r2SCAN+rVV10 with independent particles and HSE06's gap predicts that orthorhombic Na₄TiS₄ (space group Pnma) has an independent-particle electronic dielectric constant of 4.24, an Abbe coefficient of 12.4, a polarization-dependent absorption edge shift of 0.10 eV and an α(589 nm) of 0.00 per μm.
r2SCAN+rVV10 with independent particles and r2SCAN+rVV10's gap gives cubic K₂PoI₆ (space group Fm3̄m) an independent-particle electronic dielectric constant of 6.15 and a polarization-dependent absorption edge shift of 0.00 eV.
r2SCAN+rVV10 with independent particles and HSE06's gap predicts that K3NaHfTe4 (space group Pnma) has an independent-particle electronic dielectric constant of 4.75, an Abbe coefficient of 7.2, a polarization-dependent absorption edge shift of 0.18 eV, a photovoltaic efficiency limit for an absorber thickness of 500 nm of 3.8 % and an α(589 nm) of 0.00 per μm.
r2SCAN+rVV10 with independent particles and HSE06's gap gives orthorhombic Rb₂Pt₃S₄ (space group Fmmm) an independent-particle electronic dielectric constant of 6.27, a polarization-dependent absorption edge shift of 0.45 eV, a photovoltaic efficiency limit for an absorber thickness of 500 nm of 10.0 % and an α(589 nm) of 0.00 per μm.
r2SCAN+rVV10 with independent particles and HSE06's gap predicts that In2ZrCl6 (space group Fm-3m) (gap: HSE06, wavelength: 589, thickness: 500) has an independent-particle electronic dielectric constant of 4.33.
r2SCAN+rVV10 with independent particles and HSE06's gap predicts that RbAuBrCl2 (space group C2/m) has an independent-particle electronic dielectric constant of 6.71, a polarization-dependent absorption edge shift of 0.57 eV and an α(589 nm) of 45.99 per μm.
r2SCAN+rVV10 with independent particles and HSE06's gap predicts that Hg3ZrTe2Br6 (space group R-3m) has an independent-particle electronic dielectric constant of 5.38, an Abbe coefficient of 9.9, a polarization-dependent absorption edge shift of 0.06 eV and an α(589 nm) of 0.00 per μm.
r2SCAN with independent particles and r2SCAN's gap gives orthorhombic Na₂PdSe₂ (space group Cmc2₁) (gap: own, wavelength: 2000, thickness: 500) an independent-particle electronic dielectric constant of 8.26.
r2SCAN with independent particles and rev-vdW-DF2's gap predicts that hexagonal gold cyanide (space group P6mm) has an independent-particle electronic dielectric constant of 6.51 and a polarization-dependent absorption edge shift of 1.38 eV.
an independent-particle absorption spectrum (r2SCAN, shifted to HSE06's gap) gives trigonal cesium tellurite (space group P321) an independent-particle electronic dielectric constant of 2.98, an Abbe coefficient of 30.5, a polarization-dependent absorption edge shift of 0.08 eV, an α(240 nm) of 27.72 per μm and a calculated absorption onset relative to the band gap of 0.16 eV.
r2SCAN+rVV10 with independent particles and HSE06's gap gives orthorhombic SiCN (space group Pbcn) an independent-particle electronic dielectric constant of 5.39, a polarization-dependent absorption edge shift of 0.15 eV, a photovoltaic efficiency limit for an absorber thickness of 500 nm of 25.0 % and an α(589 nm) of 37.50 per μm.
r2SCAN+rVV10 with independent particles and HSE06's gap predicts that rhombohedral magnesium indium selenide (space group R3̄m) has an independent-particle electronic dielectric constant of 6.47, a polarization-dependent absorption edge shift of 0.56 eV, a photovoltaic efficiency limit for an absorber thickness of 500 nm of 23.0 % and an α(589 nm) of 1.96 per μm.
r2SCAN with independent particles and HSE06's gap gives tetragonal CdTiS₃ (space group I4̄2d) an independent-particle electronic dielectric constant of 5.98, an Abbe coefficient of 5.6, a polarization-dependent absorption edge shift of 0.01 eV, a photovoltaic efficiency limit for an absorber thickness of 500 nm of 6.1 % and an α(589 nm) of 0.00 per μm.
r2SCAN with independent particles and HSE06's gap predicts that SnBrF (space group P4/nmm) has an independent-particle electronic dielectric constant of 5.26, an Abbe coefficient of 14.2, a polarization-dependent absorption edge shift of 0.19 eV, a photovoltaic efficiency limit for an absorber thickness of 500 nm of 0.4 % and an α(589 nm) of 0.00 per μm.
r2SCAN+rVV10 with independent particles and HSE06's gap predicts that orthorhombic LiSrP (space group Pnma) (gap: HSE06, wavelength: 589, thickness: 500) has an independent-particle electronic dielectric constant of 7.07.
r2SCAN with independent particles and HSE06's gap gives AgTiO(AsO4) (space group P21/c) an independent-particle electronic dielectric constant of 4.14, an Abbe coefficient of 22.0, a polarization-dependent absorption edge shift of 0.08 eV and an α(589 nm) of 0.00 per μm.